DFT results

At the r2SCAN level, orthorhombic AlB4Cr3 [Pmmm, orthorhombic] shows a Curie–Weiss θ of -139 K.
According to r2SCAN, orthorhombic AlTiZr [Cmcm, orthorhombic] (remark: The state that began with all its spins parallel has lost its moments, and lies 9.9 meV per spin above this order in r2SCAN, which is far less than parallel spins do in the model. So its spins don't follow the model, and none of these values can be relied on) has a Curie–Weiss θ of -81 K.
At the r2SCAN level, cubic IrMn4Nb [F-43m, cubic] shows a Curie–Weiss θ of -2380 K.
According to r2SCAN, orthorhombic InSc5 [Cmmm, orthorhombic] has a Curie–Weiss θ of 34 K.
According to r²SCAN+U, tetragonal EuRbSb [P4/nmm, tetragonal] has a Curie–Weiss θ of -11 K.
At the r2SCAN level, monoclinic Cr2S4V [C2/m, monoclinic] (remark: With all its spins parallel, the crystal lies 158 meV per spin above this order in r2SCAN, which is far more than in the model. So its spins don't follow the model, and none of these values can be relied on) shows a Curie–Weiss θ of -43 K, a largest spin-wave velocity of 18 km/s and a minimum spin-wave velocity of 9.3 km/s.
At the r2SCAN level, MoMnRuAl [F-43m] shows a Curie–Weiss θ of -1150 K.
According to r2SCAN, trigonal Au2CrFeS4 [P-3m1, trigonal] has a Curie–Weiss θ of -90 K.
At the r2SCAN level, ScCoIn2 [Cmcm] shows a Curie–Weiss θ of 200 K.
According to r²SCAN+U, trigonal ClEu2H3 [P-3m1, trigonal] has a Curie–Weiss θ of 18 K.
At the r2SCAN level, cubic GaMnV6 [Pm-3, cubic] shows a Curie–Weiss θ of -296 K.
According to r2SCAN, rhombohedral CoCu2RhSc4 [R-3m, rhombohedral] has a Curie–Weiss θ of 144 K.
According to r2SCAN, orthorhombic MnNb3 [Immm, orthorhombic] has a Curie–Weiss θ of 66 K.
At the r2SCAN level, orthorhombic B2Cr3W [Fmm2, orthorhombic] (remark: The state that began with all its spins parallel has moments of quite other sizes, and lies 9.3 meV per spin above this order in r2SCAN, which is far less than in the model. So its spins don't follow the model, and none of these values can be relied on) shows a Curie–Weiss θ of -99 K.
According to r2SCAN, trigonal Cs2IrNiO6 [P-3m1, trigonal] has a Curie–Weiss θ of -74 K.
At the r2SCAN level, SrV2O4 [Pmmn] shows a Curie–Weiss θ of -30 K and a largest spin-wave velocity of 16 km/s.
At the r2SCAN level, monoclinic CuFeSb6 [C2/m, monoclinic] shows a Curie–Weiss θ of 48 K.
At the r2SCAN level, antiperovskite CFe3Sn (remark: With all its spins parallel, the crystal lies 63 meV per spin above this order in r2SCAN, which is far more than in the model. So its spins don't follow the model, and none of these values can be relied on) shows a Curie–Weiss θ of -167 K.
At the r2SCAN level, monoclinic K3NaO8Tc2 [C2/m, monoclinic] shows a Curie–Weiss θ of 4.3 K.
According to r2SCAN, ZnNi4O5 [Immm] has a Curie–Weiss θ of -398 K.
At the r2SCAN level, trigonal P2TiV [P-3m1, trigonal] shows a Curie–Weiss θ of -367 K.
At the r2SCAN level, tetragonal SbScTi [P4/nmm, tetragonal] (remark: The state that began with all its spins parallel has moments of quite other sizes, and lies 17 meV per spin above this order in r2SCAN, which is far more than in the model. So its spins don't follow the model, and none of these values can be relied on) shows a Curie–Weiss θ of 69 K.
According to r2SCAN, monoclinic Co2In5La4 [P2/m, monoclinic] has a Curie–Weiss θ of 758 K.
At the r2SCAN level, NiAuF [Cmc21] shows a Curie–Weiss θ of 61 K.
At the r2SCAN level, orthorhombic FeIrO8Sr4 [Cmmm, orthorhombic] shows a Curie–Weiss θ of -27 K.
According to r2SCAN, tetragonal CrRu4Ta5 [P4/mmm, tetragonal] has a Curie–Weiss θ of 64 K.
At the r2SCAN level, monoclinic Cr3Li4MnO8 [C2/m, monoclinic] shows a Curie–Weiss θ of -251 K.
According to r2SCAN, monoclinic CsI8MnTl2 [P2/m, monoclinic] has a Curie–Weiss θ of 32 K.
At the r2SCAN level, cubic FeNb3 [Pm-3n, cubic] shows a Curie–Weiss θ of -57 K.
According to r2SCAN, V2Co2Au [P4/mbm] has a Curie–Weiss θ of -5.3 K and a largest spin-wave velocity of 55 km/s.
According to r2SCAN, monoclinic Cr4FeMgO8 [Cm, monoclinic] has a Curie–Weiss θ of -285 K.
According to r2SCAN, cubic H6IrLiMn [F-43m, cubic] has a Curie–Weiss θ of -186 K.